First-principles data

Compound & Space group & System & Functional & Remark & Computed widest gap near the Fermi level [eV] & Computed gap between filled and empty levels [eV] \\
\hline
ordered Sc₀.₃₇₅In₀.₃₇₅Ga₀.₂₅N & P2/m, #10 & tin-on-gallium substitution (Sn_{Ga}) (site 2 of 2), 1 in 4 & hybrid DFT (HSE06) & doubtful: the cell isn't fully relaxed & 1.723 & 0.000 \\